compound & case & functional & contribution of hafnium 5d atomic orbitals to the molecular orbital holding the excess electron in the relaxed anion [%] & contribution of silicon 3p atomic orbitals to the molecular orbital holding the excess electron in the relaxed anion [%] & contribution of chlorine 3p atomic orbitals to the molecular orbital holding the excess electron in the relaxed anion [%] & portion of the geometry-optimised anion's extra-electron orbital falling outside the shells occupied in the free atoms [%] & r_rms (added-electron orbital, anion at its optimized geometry) [angstrom] \\
\hline
gaseous Hf(SiCl3)(NMe2)3 & name: tris(dimethylamido)(trichlorosilyl)hafnium & ωB97M-V//ωB97X-D3(BJ) & 60 & 14 & 7 & 10 & 2.0 \\